Simulation summary

[LDA] NaLiCa2SbP (Pm): calculated band gap = 1.13 eV
[HSE06] MoGeO2 (C2/m, No. 12), -3% biaxial strain in the (010) plane, other dimensions held: calculated band gap = 0.00 eV